Computed values

formula  case  theory  remark  result
missing O atom with N added, near the boundary of amorphous HfO2 on amorphous InGaZn4O7  2.7 Å into the a-InGaZn4O7 from interface 1  TASK  one site in one model; the glass itself may hold the carrier; the passivant doesn't stay bonded at the defect; the defect moves or rebonds away from this site; includes a wider rearrangement of the stack; an unsure charge correction; its depth differs with its charge; the same calculation in HSE06 missed its lab check  transition level above valence band of amorphous InGaZn4O7 (+5/+4) 1.41 eV
N on O's site near the interface of amorphous Al2O3 on amorphous InGaZn4O7  0.3 Å into the amorphous Al2O3 from interface 1, at a site bonded to 1 Al + 1 Ga + 2 Zn  DFT-HSE06  one site in one model; includes a wider rearrangement of the stack; not converged with the cell's size; this method missed its lab check  transition level above valence band of amorphous InGaZn4O7 (+4/+2) 1.10 eV; transition level below conduction band of amorphous InGaZn4O7 (+4/+2) 1.38 eV; transition level above valence band of amorphous Al2O3 (+4/+2) 0.97 eV; transition level below conduction band of amorphous Al2O3 (+4/+2) 4.47 eV; transition level above valence band of amorphous InGaZn4O7 (+2/+1) 1.25 eV; transition level below conduction band of amorphous InGaZn4O7 (+2/+1) 1.22 eV